Calculated properties

According to sX-LDA, the lead molybdenum fluoride PbMoF6 in P312 has a maximum atom-resolved spin moment of 1.805 μB.
At the PBEsol+SOC level, the potassium rubidium uranium oxide KRbU2O6 in Fm-3m (uniaxial strain ∥ [111]: +3%) shows a maximum atom-resolved spin moment of 0.825 μB and a largest absolute orbital contribution to an atom's magnetic moment of 0.994 μB.